{"formula": "NbO4V", "sg": "I41/a", "case": "(001)-oriented surface, 10.1 Å slab", "xc": "BEEF-vdW", "remark": "doubtful: it includes the strain energy of another functional's geometry", "surface energy γ [J m-2]": -0.03}
{"formula": "LaScTiIr2", "sg": "I-4m2", "xc": "PBEsol", "lowest ω_opt(Γ) (< 0 if imaginary) [cm^-1]": 72.63}
{"formula": "PtSSe3Zr", "sg": "Pm", "case": "isolated sheet, layer number N = 1", "xc": "HSE06+D3", "energy of cleavage [J m-2]": 0.29}
{"formula": "Cl4FeLi", "sg": "I-4", "xc": "PBEsol", "remark": "doubtful: two programs disagree under PBEsol", "Poisson's ratio (Hill)": 0.260, "polycrystalline shear wave velocity [km/s]": 1.190, "elastic-constant Debye temperature TD [K]": 132.4}
{"formula": "AgAu3Sb4Te4", "sg": "Cm", "xc": "PBEsol", "bulk elastic modulus [GPa]": 44}
{"formula": "Nb2ReSe8W", "sg": "Cm", "xc": "LDA", "remark": "doubtful: it includes the strain energy of another functional's geometry", "ΔHf [eV per atom]": -0.73}
{"formula": "PtSe6Ta2", "sg": "C2/m", "case": "isolated sheet, layer number N = 1", "xc": "rVV10", "remark": "doubtful", "work function Φ [eV]": 5.15}
{"formula": "MoS10W4", "sg": "R3m", "case": "neutral missing S atom (site 8 of 10), 45-atom host supercell", "xc": "r2SCAN+D3(BJ)", "avg. 1NN radial relaxation around the defect (+ outward, − inward) [angstrom]": -0.052, "maximum host-atom displacement [angstrom]": 0.055}